{"formula": "Al2MgAs2Se", "sg": "Imm2", "xc": "r²SCAN+rVV10", "bulk elastic modulus [GPa]": 66}